Simulation summary

Q: What does r²SCAN+rVV10 give for HoAs (100) (Fm-3m)/BaO (100) (Fm-3m) (remark: this method failed a lab check: work of separation)?
A: The work of separation is 1.17 J/m².

Task: estimate the r²SCAN+rVV10 result for Al (100) (Fm-3m)/Mo (100) (Im-3m).
Answer: work of separation 4.59 J/m², shortest distance across 2.63 Å and contact potential 0.328 eV

Task: estimate the r²SCAN+rVV10 result for CsS (011) (Immm)/YVO4 (100) (I41/amd).
Answer: work of separation 0.300 J/m², shortest distance across 2.98 Å and interface dipole -1.66 eV

Q: What does r²SCAN+rVV10 give for KLuS2 (0001) (R-3m)/GaAs (111)A (F-43m), coincidence cell 3?
A: The work of separation is 0.340 J/m², the shortest distance across is 3.31 Å and the interface dipole is -1.67 eV.

Task: estimate the r²SCAN+rVV10 result for HoHg (100) (Pm-3m)/Ba2OTe (001) (P4/nmm) (remark: this method failed a lab check: work of separation).
Answer: work of separation 0.754 J/m²

Q: What does r²SCAN+rVV10 give for AgGaS2 (101) (I-42d)/BaTiO3 (110) (P4mm), coincidence cell 2?
A: The work of separation is 0.803 J/m², the shortest distance across is 1.85 Å and the interface dipole is 1.03 eV.

Task: estimate the r²SCAN+rVV10 result for Ta (110) in contact with HfO2 (100) (polar orthorhombic hafnia type) (remark: this method failed a lab check: a work of adhesion's change between two substrates).
Answer: work of separation 2.56 J/m², work of adhesion (at most twice the metal's surface energy) 2.56 J/m² and contact angle 95.9 degrees

Task: estimate the r²SCAN+rVV10 result for Mo2C (010) (Pbcn)/Si2N2O (110) (Cmc21) (remark: this method failed a lab check: work of separation).
Answer: work of separation 3.01 J/m²

Task: estimate the r²SCAN+rVV10 result for In (101) (I4/mmm)/Sb (0001) (R-3m).
Answer: work of separation 0.553 J/m², shortest distance across 3.05 Å and contact potential -0.233 eV

Q: What does r²SCAN+rVV10 give for GdVO4 (110) (I41/amd)/CsBr (110) (Pm-3m)?
A: The work of separation is 0.327 J/m², the shortest distance across is 2.96 Å and the interface dipole is 1.11 eV.

Task: estimate the r²SCAN+rVV10 result for Fm-3m Cu(111) on P63mc CdSe(0001)A, fit 2 (remark: this method failed a lab check: work of separation).
Answer: work of separation 1.00 J/m²

Task: estimate the r²SCAN+rVV10 result for CuBS2 (101) (I-42d)/HfO2 (100) (P42/nmc), coincidence cell 2.
Answer: work of separation 0.846 J/m², shortest distance across 1.90 Å and interface dipole 0.828 eV

Q: What does r²SCAN+rVV10 give for Mg (10-10) (P63/mmc)/Ag2GeO3 (010) (P212121) (remark: this method failed a lab check: work of separation)?
A: The work of separation is 3.33 J/m².

Q: What does r²SCAN+rVV10 give for Pd (111) (Fm-3m)/BaPd (010) (Cmcm)?
A: The work of separation is 2.13 J/m², the shortest distance across is 2.64 Å and the contact potential is 3.13 eV.

Q: What does r²SCAN+rVV10 give for P6/mmm LaGa2(10-11) on Fm-3m Cu(110), fit 2?
A: The work of separation is 2.37 J/m², the shortest distance across is 2.33 Å and the contact potential is -0.882 eV.

Task: estimate the r²SCAN+rVV10 result for Cu2SnTe3 (010) (Imm2)/TiC (100) (Fm-3m).
Answer: work of separation 1.03 J/m², shortest distance across 1.97 Å and contact potential -0.0995 eV